| Formula | Functional | Change in vacuum level upon adsorption of the 2D material [eV] |
|---|---|---|
| Mg(10-10)/1L-WSSe (S side down) | r2SCAN+rVV10 | 0.081 |